Calculated properties

Co2Ga3 (P-3m1), Hg substituting for Ga (11-fold site), 16.7% Hg by HSE12s → electronic density of states near the Fermi level (within about 0.4 eV) 0.270 states/eV per atom
rhombohedral TiTaNb2C3 (R3m), neutral Ti vacancy (V_Ti), 28 atoms per supercell by DFT-r2SCAN → electronic density of states near the Fermi level (within about 0.4 eV) 0.354 states/eV per atom
monoclinic TaSn2S3Se3 (Cm) by HSE06+D3(BJ) (remark: doubtful: the average over energy may be far from the value at the Fermi level itself, and can even change the other way) → electronic density of states near the Fermi level (within about 0.4 eV) 0.131 states/eV per atom
trigonal Zr6IrTe2 (P31m) by DFT-PBEsol → electronic density of states near the Fermi level (within about 0.4 eV) 0.705 states/eV per atom
monoclinic Ca5In2 (C2/c), Zn substitutional on In (Zn_In), substituted fraction x = 1/8 by vdW-DF3-opt1 → electronic density of states near the Fermi level (within about 0.4 eV) 0.745 states/eV per atom
rhombohedral YSc2N (R-3m) by DFT-PBEsol → electronic density of states near the Fermi level (within about 0.4 eV) 0.988 states/eV per atom
hexagonal Nb3S4 (P63/m), F substitutional on S (F_S) (6-fold site), substituted fraction x = 1/16 by r2SCAN+D3(BJ)+SOC → electronic density of states near the Fermi level (within about 0.4 eV) 0.394 states/eV per atom
trigonal TiPtS3Te (P3m1) by r2SCAN+D3(BJ) → electronic density of states near the Fermi level (within about 0.4 eV) 0.438 states/eV per atom
tetragonal Ta2NbMo3 (P4/mmm), neutral Mo-on-Ta antisite defect (Mo_Ta), 24 atoms per supercell by N12 → electronic density of states near the Fermi level (within about 0.4 eV) 0.697 states/eV per atom
hexagonal La2Zn6Ge3 (P-62m), In substitutional on Zn (In_Zn) (7-fold site), substituted fraction x = 1/18 by DFT-HSE06 → electronic density of states near the Fermi level (within about 0.4 eV) 0.168 states/eV per atom
tetragonal Pt3Au (P4/mmm) by r2SCAN+rVV10 → electronic density of states near the Fermi level (within about 0.4 eV) 1.180 states/eV per atom
tetragonal SrMg4Ge3 (P4/mmm) by vdW-DF3-opt1 → electronic density of states near the Fermi level (within about 0.4 eV) 0.190 states/eV per atom
monoclinic HfZrTa2Se8 (Cm) by rVV10 → electronic density of states near the Fermi level (within about 0.4 eV) 0.429 states/eV per atom
Y3PdIn2Al3 (P31m) by vdW-DF3-opt2 → electronic density of states near the Fermi level (within about 0.4 eV) 0.347 states/eV per atom
PuAl3 (R-3m), In substituting for Al (site 1 of 2), 11.1% In by vdW-DF-cx (remark: not the ground state) → electronic density of states near the Fermi level (within about 0.4 eV) 1.703 states/eV per atom, spin polarization around the Fermi energy 73.05 %, total magnetization of the cell 16.11 μ_B, largest local magnetic moment (spin contribution) 5.064 μ_B
Ti8C3P2N3 (P-3m1) by DFT-r2SCAN → electronic density of states near the Fermi level (within about 0.4 eV) 0.316 states/eV per atom
cubic Pd3Sn2S2 (I213), Te substitutional on S (Te_S), substituted fraction x = 1/8 by DFT (LDA) → electronic density of states near the Fermi level (within about 0.4 eV) 0.333 states/eV per atom
TiCrIr6 (P-6m2), neutral Cr-on-Ir antisite (site 2 of 2), 24-atom cell by DFT-r2SCAN (remark: doubtful: the cells may be in different spin or electronic states, so their differences needn't come from the stated change) → electronic density of states near the Fermi level (within about 0.4 eV) 0.635 states/eV per atom, total magnetization of the cell 4.455 μ_B
orthorhombic ZrMnP (Pnma), Hf substitutional on Zr (Hf_Zr), dopant: Hf, 25% by DFT (LDA) → electronic density of states near the Fermi level (within about 0.4 eV) 0.680 states/eV per atom, spin polarization around the Fermi energy -20.36 %, total magnetization of the cell 6.884 μ_B, largest local magnetic moment (spin contribution) 1.687 μ_B
cubic NbMnIrAl (F-43m) by DFT-PBEsol (remark: doubtful: the average over energy may be far from the value at the Fermi level itself, and can even change the other way) → electronic density of states near the Fermi level (within about 0.4 eV) 0.320 states/eV per atom
Ca2Zn3Ga4Al (P-4m2), neutral Zn vacancy (5-fold site), 40-atom cell by r2SCAN+SOC → electronic density of states near the Fermi level (within about 0.4 eV) 0.299 states/eV per atom
hexagonal ScNi6Ge4 (P-6m2), In substitutional on Ge (In_Ge) (9-fold site), substituted fraction x = 1/12 by DFT-PBEsol (remark: doubtful: the average over energy may be far from the value at the Fermi level itself, and can even change the other way) → electronic density of states near the Fermi level (within about 0.4 eV) 0.511 states/eV per atom
Nb3MoN4 (P-6m2), C substituting for N (next to 6 Nb), 1 in 16 by MS1 → electronic density of states near the Fermi level (within about 0.4 eV) 0.328 states/eV per atom
Ga3BN2P2 (P3m1) by DFT-r2SCAN → electronic density of states near the Fermi level (within about 0.4 eV) 0.046 states/eV per atom